Calculated properties

compound  space group  system  functional  remark  result
wurtzite AlN alloyed with Li and Si at 12.5% and 25% of the cation sites, respectively  -  stress-free, single Al30Si12Li6N48 special quasirandom structure, lowest-barrier path found without constraints for polarization reversal in 48 formula units  r2SCAN meta-GGA  not checked against measurements  polarization switching barrier 83.9 meV per formula unit
beta-Si3N4  P6_3/m, No. 176  missing N atom adjacent to C substituting for Si, nitrogen site having 3 silicon neighbours, mean distance 1.74 Å, excess of spin-up over spin-down worth 0 μB at charge -1 and 1 μB at charge -2, charge -1 relaxed to a metastable form  HISS  such barriers missed their lab check, and real ones can be far lower  electron capture barrier E_b (classical, CCD, initial charge state q = -1) 0.55 eV; Marcus barrier for electron capture in charge state -1 0.49 eV